Simulation summary

Rh (Fm-3m), He trapped at a vacancy, vacancies in equilibrium, under 1 bar of He, if no compound forms
functional: r2SCAN+rVV10 on rescaled r2SCAN geometries
remark: not checked against measurements
log10 of the helium solubility (atoms per host atom) at 100 °C: -53.8
log10 of the helium solubility (atoms per host atom) at 400 °C: -32.5
log10 of the helium solubility (atoms per host atom) at 800 °C: -22.6